Calculated properties

At the DFT (PBEsol) level, L10 CuAu (-1% biaxial strain in the (001) plane) (remark: without LO-TO splitting) shows an ω_max(Γ) of 204 1/cm.
According to Stillinger-Weber (force field), HgZnSeTe in Pmm2 (+1% biaxial strain in the (100) plane, other dimensions held) (remark: without LO-TO splitting) has an ω_max(Γ) of 298 1/cm.
According to DFT (PBEsol), HgZnSe2 in P3m1 (remark: without LO-TO splitting) has an ω_max(Γ) of 207 1/cm.
At the SevenNet-l3i5 (machine-learned potential) level, GeSc2Te4 in I-4m2 (remark: without LO-TO splitting) shows an ω_max(Γ) of 183 1/cm.
At the revPBE level, a sheet of MoSe2 (+1% biaxial strain in its plane) (remark: without LO-TO splitting) shows an ω_max(Γ) of 329 1/cm.
At the PBE+D3(BJ) level, NaSbTe2 in R-3m (+3.6% uniaxial strain along [0001], other dimensions held) (remark: doubtful; without LO-TO splitting) shows an ω_max(Γ) of 247 1/cm.
At the DFT (PBE) level, SnPbO2Se in P4/mmm (remark: without LO-TO splitting) shows an ω_max(Γ) of 509 1/cm.
According to DFT (PBEsol), TiPd2Mg in P4/mmm (remark: without LO-TO splitting) has an ω_max(Γ) of 278 1/cm.